Computed values

iron monoboride (FeB), (001)-oriented slab, ≈8 Å thick, Fe → Mn substitution at the outermost Fe sites / DFT-PBE / work function Φ: 4.65 eV
YInSSe2, calcium substitutional on yttrium in a sheet, 25% Ca doping / DFT-PBEsol (remark: doubtful) / work function Φ: 7.27 eV